{"compound": "H_O in low-density a-InGaZnO₄ (5.24 g/cm³)", "system": "EF at the conduction band edge, referenced to half the total energies of O₂ and H₂", "method": "HSE06 (relaxed in HSE06)", "remark": "a learned potential made the glass; not checked against measurements", "σ of the defect formation energy E^f over all sampled sites for q = +1 [eV]": 0.32}